Simulation summary

When S substituting for O (next to 2 As and 1 Ru) in RuAsO4 (space group I41md) (1 in 16) is calculated with DFT (PBEsol) (remark: doubtful: the cell isn't fully relaxed), the substitution energy is 3.10 eV.
When a vanadium substitutional on Zr in Mo3Zr3N4 (space group R32, #155) (site fraction 1/12) is calculated with HSE06 hybrid DFT, the substitution energy is 0.97 eV.
When a (11-20)-oriented surface of CuYP (space group P-6m2, #187) (11.7 Å thick layer) is calculated with HISS (remark: doubtful), the density of states within about 0.2 eV of the Fermi level is 0.452 states/eV per atom.
We ran EV93 on the (100) surface of Nd2Fe2O3Se2 (space group I4/mmm) (3.9 Å film) and found that its magnetic moment is 1.54 μB per atom.
We ran r2SCAN+D3(BJ) on the Sb_Sn defect (site 3 of 3) in Sn3TiS6Se2 (space group P3m1, #156) (site fraction 1/12) (remark: doubtful: the moment doesn't fit the electron count, so bands are partly filled on this k-mesh) and found that its net spin moment of the cell is 0.778 μB and its largest spin moment on one atom is 0.105 μB.
When Sn4RhLa2 (space group Amm2, #38) is calculated with DFT (PBEsol) (remark: without LO-TO splitting), the highest zone-center phonon is 229 cm⁻¹.
We ran PET-OMat-S (machine-learned potential) on HgCd2S3 (space group Cmc2_1, #36) and found that its volume is 26.4 Å³ per atom.
We ran rVV10 on an ultrathin sheet of CoCl3 (cobalt trichloride) (space group C2/m, #12) (3 ML) and found that its ionization energy is 6.71 eV.